When the sublimation Ti2(C11H17)2F6(s) → Ti2(C11H17)2F6(g) (C11H17 has SMILES CCc1c(C)c(C)[c-](C)c1C) (molecular crystal, space group P21/c, 8 formula units per primitive cell) is calculated with r2SCAN-D4//rev-vdW-DF2 (remark: the same calculation in rev-vdW-DF2 missed its lab check on differences between like compounds), the ΔE_sub (static, no vibrations) is 138.4 kJ mol⁻¹, the Δ_subH at 298 K (approximated by static Δ_subE − 2RT) is 133.4 kJ mol⁻¹ and the D4 dispersion correction to the static sublimation energy is 84.7 kJ mol⁻¹.
We ran r²SCAN on an O atom (bonded to 4 In; 3.46 Å from the defect) at interstitial H (charge -1; as a hydroxyl; nearest metals In at 2.4 Å, Ga at 2.4 Å, In at 2.6 Å, In at 2.6 Å and In at 3.1 Å) in amorphous In-Ga oxide (In:Ga = 2:1) (remark: such values missed their lab check; a learned potential made the glass; metals trap two of the electrons, and in HSE06 such forms are almost never as stable as charge +1; includes a lasting rearrangement of the glass) and found that its ¹⁷O quadrupole coupling constant (C_Q) is 3.11 MHz and its asymmetry parameter of the nuclear quadrupole interaction is 0.46.
When Co (space group P63/mmc) (in tension along [2-1-10], other stresses relaxed) is calculated with PBEsol, the separation of the neighboring cobalt atoms pulled apart most under tensile loading to 8.1% strain is 2.656 Å, the separation of the neighboring cobalt atoms pulled apart most under tensile loading to 8.8% strain is 2.672 Å and the separation of the neighboring cobalt atoms pulled apart most under tensile loading to 10% strain is 2.703 Å.
When the ligand transfer F* + HBr → Br* + HF, which hands Br to a top Ca atom (originally bonded to 7 F) on CaF2(111) (1.52 nm² cell) is calculated with rev-vdW-DF2//r2SCAN+rVV10 (remark: not checked against measurements), the reaction energy ΔE = E(separated products) − E(separated reactants) is -0.15 eV, the energy of the adsorbed product state with respect to the separated reactants is -0.49 eV and the E_des of the gaseous product is 0.34 eV.
We ran PBEsol on HSE06 geometries on a complex of a Cu substitutional on Zn and an O vacancy in ZnO (zinc oxide) (charge state 0, total spin 1/2, point group approx. Cs) (remark: this charge is never the stable one; not a gapped ground state in this method) and found that its sum of Cu atomic spin populations is 0.46 electrons, its sum of O atomic spin populations is 0.38 electrons and its sum of Zn atomic spin populations is 0.17 electrons.
We ran RPBE on r2SCAN geometries on Ag diffusion via vacancies in Mo2C (dimolybdenum carbide) (space group #60) (replacing molybdenum, paired with a molybdenum vacancy, with a < c < b) (remark: the same calculation in r2SCAN missed its lab check) and found that its extrinsic diffusion activation energy (fixed vacancy concentration) is 2.50 eV.
We ran ωB97X-D3(BJ) on the reactant-side complex (gas-phase silylation, GaF3 + SiHCl3 → Ga(SiCl3)F2 + HF) (total electron spin 0) and found that its H–F separation for the bond created by the reaction is 2.63 Å and its MBO of the H–F bond that forms in the reaction is 0.00.
When a Cl atom (bonded to Si; accepting 2 H bonds from O; one of 2 alike) of intact adsorbed SiH2Cl2 on AlN(0001) with 75% OH and 25% H2O on the top-layer Al sites (adsorbed at a surface density of 1.00 × 10¹⁴ per cm²) is calculated with PBEsol ΔSCF on r2SCAN+rVV10 geometries (remark: its lab check passed, but had no case like this; the slab has an unscreened polarization field; the surface is metastable, as it has a lower form; the slab's own field lowers the top's lines by roughly 0.55 eV against the substrate's; at best metastable, as a reacted form is lower; a bond of the surface opens), the Cl 2p3/2 core ionization energy (relative to the vacuum level of the surface with no adsorbate, calibrated using one experimental peak) is 203.24 eV.
We ran r2SCAN+rVV10//rev-vdW-DF2 on the reaction HI* → H* + I* on Ni/Si-terminated NiSi(111) precovered with 6.0 I per nm² (periodic surface cell of 1.16 square nanometres) (remark: not checked against measurements; an adsorbed state may be short-lived; the surface itself rearranges; the layer rearranges into a higher form than its reference, and a lower one may exist) and found that its ΔEr (each adsorbed species calculated separately) is -0.45 eV.
When Sb on Y's site in cubic Y2O3 (space group Ia-3) (charge +1, spin 1/2, on the Y site with 6 O at a mean 2.28 Å, about C3 symmetry, nucleus: Y with 6 O at 2.23 to 2.40 Å, 3.52 Å from the atom with the most spin, mean of 3 alike) is calculated with PBEsol on HSE06 geometries (remark: this charge is never the stable one), the Voronoi spin population of the atom is 0.008 electrons.
When the band of the antisymmetric C-H stretch of CH3 bonded to N (the lower in wavenumber of 2 such; one mode per cell) at the reacting site after the step O-HfCl3* + MeNH2 → O-HfCl2(NHMe)* + HCl (earlier: HfCl4 binds at O-H and loses Cl as HCl) on alpha-cristobalite SiO2 (101) surface carrying 4.9 × 10¹⁴ single silanols/cm² (slab model with a cell area of 1.6 nm²) is calculated with r2SCAN+rVV10 (remark: such values missed their lab check in r2SCAN+rVV10; the product may have lower forms), the harmonic vibrational wavenumber ν̃ is 3069 cm⁻¹, the Morse estimate of the anharmonic vibrational wave number is 2943 cm⁻¹ and the harmonic frequency ω of the deuterated analog (D for H) is 2275 cm⁻¹.
When interstitial Mg in As2Se3 (arsenic triselenide) (space group #12) is calculated with DD-RSH-CAM + a hydrogenic model with r2SCAN's band mass (remark: a lower state may be missing; this method missed its lab check), the (+2/+1) double donor level above the valence band is 0.94 eV, the (+2/+1) double donor level below the conduction band is 0.00 eV, the (+1/0) donor level above the valence band is 0.94 eV and the (+1/0) donor level below the conduction band is 0.00 eV.
When an O atom (bonded to 2 Si at 1.63 to 1.64 Å with an angle of 125°; 2.5 Å from the defect's centre; 1.1 Å into the amorphous SiO2 from the interface) at interstitial H (charge +1; 1.4 Å into the Si0.75Ge0.25 from the interface) in a stack of SiO2 on Si0.75Ge0.25(110) strained to Si is calculated with PBEsol ΔSCF on HSE06 geometries (remark: atoms' shifts narrowly missed their lab check; one small model of the interface), the O 1s CLS vs. mean BE inside defect-free a-SiO2 is -0.47 eV, the initial-state contribution to the O 1s core-level shift relative to the mean line position inside defect-free amorphous SiO2 is 0.65 eV and the core-hole relaxation contribution to the O 1s chemical shift vs. the defect-free a-SiO2 interior average is -1.12 eV.
When dicobalt hexacarbonyl tert-butylacetylene adsorbed on bare In0.5Ga0.5As(110) (not dissociated, surface concentration 0.51E14 cm-2) is calculated with r2SCAN+rVV10 (remark: the alloy is an ordered stand-in), the Bader net charge on the adsorbed molecule or its fragments is -0.08 e and the vacuum level shift upon adsorption is -0.65 eV.
We ran PBEsol on amorphous Ru45Si30O25 (melt-quenched) (remark: its elements have begun to separate, so it may depend on the cell's size; a learned potential made the glass) and found that its N(EF) is 0.56 states/(eV atom).
We ran harmonic transition-state theory on optB88-vdW//rev-vdW-DF2 on the reaction Ti(CH3CH(CH3)O)* → Ti* + CH3CH(CH3)O* on Si/Ti-terminated C54-TiSi2(131) (axes a < b < c) (remark: the same calculation in rev-vdW-DF2 missed its lab check on barriers) and found that its log10 of the forward rate constant in s⁻¹ at 200 °C is 5.8, its log10 of the forward rate constant in s⁻¹ at 300 °C is 7.1, its log10 of the forward rate constant in s⁻¹ at 400 °C is 7.9 and its 300 °C reverse rate constant per site at unit coverages, log10(k/s⁻¹) is 12.1.
When the gas-phase abstraction Sc(N(CH3)2)3 + NH2 → Sc(CH3NCH2)(N(CH3)2)2 + NH3 is calculated with transition-state theory with Eckart tunneling on r2SCAN-D4//ωB97X-D3(BJ) (remark: not checked against measurements; in ωB97M-V at 300 °C it's limited by collisions, so only an upper bound; overstated, as the saddle lies below the reactants), the log₁₀ of the rate coefficient in cm³ molecule⁻¹ s⁻¹ at 100 °C in the high-pressure limit is -9.2, the log₁₀ of the rate coefficient in cm³ molecule⁻¹ s⁻¹ at 200 °C in the high-pressure limit is -9.2, the log₁₀ of the rate coefficient in cm³ molecule⁻¹ s⁻¹ at 300 °C in the high-pressure limit is -9.1 and the log₁₀ of the rate coefficient in cm³ molecule⁻¹ s⁻¹ at 400 °C in the high-pressure limit is -9.1.
We ran PBEsol ΔSCF on r2SCAN+rVV10 geometries on an F atom (bonded to Mo, and to Hf of the surface; one of 2 alike) of intact adsorbed MoF6 on HfO2(001) (monoclinic, clean surface) (adsorbed at a surface density of 0.95 × 10¹⁴ per cm²) (remark: not checked against measurements; the surface is metastable, as it has a lower form; partly dissociated, with a bond stretched by over 18%; at best metastable, as a reacted form is lower; a bond of the surface opens) and found that its F 1s binding energy minus that of F bonded to Mo in gaseous MoF6 is -2.19 eV.
When a complex of a Mg substitutional on Si and a Ti substitutional on Si in β-silicon nitride (total magnetic moment 0 μB for q = 0 and 1 μB for q = -1, metastable configuration at q = -1) is calculated with DD-r2SCAN, the (0/−1) acceptor level above the valence band is 1.33 eV and the (0/−1) acceptor level below the conduction band is 5.62 eV.
When a Ga atom (with a share of the trapped electrons; neighbours O at 1.86, 1.87 and 1.88 Å; nearest metal Zn at 2.58 Å; 1.71 Å from the defect) at an O vacancy with one H 2.9 Å away (charge -1; as H on metal; the missing O was bonded to 1 Ga and 3 Zn; the metals nearest to the vacant site are Zn at 1.7 Å, Ga at 1.7 Å, Zn at 1.7 Å, Zn at 2.6 Å and Zn at 2.9 Å) in a-InGaZnO (In:Ga:Zn = 1:3:6) is calculated with HSE06 ΔSCF on r2SCAN geometries (remark: not checked against measurements; a learned potential made the glass; metals trap two of the electrons, and in HSE06 such forms are almost never as stable as charge +1; without the cell's charged background, about 0.2 eV higher per unit of positive charge), the Ga 2p core-level binding energy shift relative to the Ga average in the defect-free film is -0.71 eV.
When a polar orthorhombic Hf0.5Zr0.5O2(111) thin film (space group Pca2_1) with iridium (111) top and bottom electrodes shorted together (6 cation planes thick, ordered alloy, fcc Ir strained to fit the film, abrupt single-domain model, polarization counted from cubic fluorite, with 1 O removed for each outermost cation at its top interface, polarized toward the top interface) is calculated with RPBE on r2SCAN+rVV10 geometries (remark: the same calculation in HSE06 missed its lab check), the Schottky barrier for electrons ΦBn (P away from the contact) is 1.77 eV, the electron barrier Φe at the interface with positive bound polarization charge is 1.21 eV, the p-type SBH (polarization away from the interface) is 2.33 eV and the hole Schottky barrier height with polarization pointing toward the interface is 2.89 eV.
We ran HSE06 on r2SCAN geometries on a Ga atom (bonded to 4 O; 3.86 Å from the defect) at interstitial H (charge -1; as H on metal; nearest metals Zn at 1.7 Å, Zn at 1.7 Å, Ga at 2.6 Å, Ga at 3.0 Å and Zn at 3.6 Å) in amorphous In-Ga-Zn oxide (In:Ga:Zn = 1:3:2) (remark: such values missed their lab check; a learned potential made the glass; usually not the lowest form at this charge) and found that its gallium-71 quadrupolar coupling C_Q is -21.5 MHz.
When interstitial Ta in Al7BN8 (space group #8) (alloy with ordered site occupancies) is calculated with DD-RSH-CAM (remark: a lower state may be missing; the guest may have taken a host atom's site; this method missed its lab check on levels), the ZPL for capture of a valence-band hole (initial charge state +2) is 3.09 eV, the reorganisation energy λ for hole capture by a centre of charge +2 is 0.73 eV, the ⟨ħω⟩ (h⁺ capture, initial q = +2) is 90 meV, the lower-bound estimate of the Huang–Rhys parameter S for hole trapping in charge state +2 is 8.1, the ΔEb (classical, nonradiative hole capture, q = +2) is 1.93 eV and the Eem (radiative h⁺ capture, initial charge +2) is 2.36 eV.
We ran B2GP-PLYP-D3(BJ)//ωB97X-D3(BJ) on gaseous GaMe3(thf) (name: trimethyl(tetrahydrofuran)gallium) (remark: not checked against measurements) and found that its first vertical ionization energy is 8.69 eV and its adiabatic ionization energy is 7.51 eV.